{"formula": "In3AlSb4", "sg": "Pm", "case": "uniaxially strained by +2% along [100]", "xc": "GGA-PBE", "E(ε) − E(0) [meV per atom]": 2.408, "uniaxial normal stress (compression negative) [GPa]": 1.126}
{"formula": "PrAlSn", "sg": "I4_1md", "xc": "GGA-PBE", "density of states within about 0.2 eV of the Fermi energy [states/eV per atom]": 2.194, "electron spin polarization in an energy window around EF [%]": 82.71, "largest atomic spin magnetic moment [Bohr magnetons]": 2.139}
{"formula": "FeZnPBr", "sg": "Pm", "case": "under biaxial strain of -0.8% in the (100) plane", "xc": "GGA-PBE", "density of states within about 0.2 eV of the Fermi energy [states/eV per atom]": 0.594, "largest atomic spin magnetic moment [Bohr magnetons]": 2.649, "E(ε) − E(0) [meV per atom]": 0.623, "avg. in-plane stress (+ = tension) [GPa]": -0.611}
{"formula": "HfVSe4", "sg": "P4/mmm", "xc": "GGA-PBE", "remark": "doubtful", "density of states within about 0.2 eV of the Fermi energy [states/eV per atom]": 0.354, "electron spin polarization in an energy window around EF [%]": 44.99}
{"formula": "Mg2SSe", "sg": "P4/mmm", "case": "+1.5% uniaxial strain along [110]", "xc": "MACE-MPA-0 (machine-learned potential)", "remark": "without LO-TO splitting", "top zone-centre optical mode [cm⁻¹]": 258}
{"formula": "TlAlTe2", "sg": "I4/mcm", "xc": "LDA", "lowest optical phonon frequency at Γ (imaginary shown as negative) [cm⁻¹]": 17.89}
{"formula": "CdTa2O6", "sg": "P4_2/mnm", "xc": "SevenNet-l3i5 (machine-learned potential)", "enthalpy of formation [eV per atom]": -2.46}
{"formula": "TiMoN2", "sg": "P-6", "case": "uniaxial ε_[11-20] = +2%, ε⊥ = 0", "xc": "r²SCAN", "mean NN distance [angstrom]": 2.019, "minimum distance from Ti to its nearest neighbors [angstrom]": 1.961, "maximum distance from Ti to its first-shell neighbors [angstrom]": 2.150}